4H-SiC (space group #186), zinc in an interstitial position (Zn_i), 4H polytype, neutral, 1e20 defects/cm³, averaged over directions | HSE06 (partly with r2SCAN force constants) + T-matrix and Boltzmann transport (remark: the same calculation in r2SCAN missed its lab check; from a small supercell, whose images affect the defect strongly) | κ_L (300 K, boundary MFP 20 nm) 24.6 W/m-K | κ_L (300 K, boundary MFP 100 nm) 50.3 W/m-K | κ_L (300 K, boundary MFP 1000 nm) 80.8 W/m-K
ZnInGaO4 (space group R3m), N on O's site, ordered model, (3 Ga + 1 Zn)-coordinated O site, neutral, 1 unpaired electron, 1e20 defects/cm³ | r2SCAN + T-matrix and Boltzmann transport (remark: this method missed its lab check; leaves out scattering by the defect's spin or reorientation; the real, disordered material conducts heat much less well) | c-axis lattice thermal conductivity κ_L at 300 K 17.0 W/m-K
beta-Ga2O3, phosphorus in an interstitial position (P_i), charge +5, no free-carrier scattering, averaged over directions | PBEsol (partly with r2SCAN force constants) + T-matrix and Boltzmann transport (remark: the same calculation in r2SCAN missed its lab check on dopants that give free carriers; the defect's scattering is probably a little low; rough, as a distortion around the defect is nearly unstable) | lattice thermal conductivity at 300 K for a defect concentration of 1 × 10¹⁷ cm⁻³ 16.9 W/m-K | κ_lat(300 K) at a defect concentration of 1×10¹⁸ cm⁻³ 16.5 W/m-K | phonon contribution to the thermal conductivity at 300 K with 1 × 10¹⁹ defects per cm³ 14.2 W/m-K | lattice thermal conductivity κ_L (300 K, 1e20 defects/cm³) 7.94 W/m-K | phonon thermal conductivity at 300 K and a defect density of 1 × 10²¹ cm⁻³ 3.07 W/m-K
zinc-blende GeSi, oxygen substitutional on germanium (O_Ge), ordered model, charge -1, 1 unpaired electron, O relaxed off the site, like an interstitial beside a vacancy, no free-carrier scattering | PBEsol (partly with r2SCAN force constants) + T-matrix and Boltzmann transport (remark: the same calculation in r2SCAN missed its lab check on dopants that give free carriers; leaves out scattering by the defect's spin or reorientation; from a small supercell, whose images affect the defect strongly; the real, disordered material conducts heat much less well; rough, as an atom is too loosely held to be harmonic; the force constants are rough) | lattice thermal conductivity at 300 K for a defect concentration of 1 × 10¹⁷ cm⁻³ 107 W/m-K | κ_lat(300 K) at a defect concentration of 1×10¹⁸ cm⁻³ 96.9 W/m-K | phonon contribution to the thermal conductivity at 300 K with 1 × 10¹⁹ defects per cm³ 64.7 W/m-K | lattice thermal conductivity κ_L (300 K, 1e20 defects/cm³) 26.8 W/m-K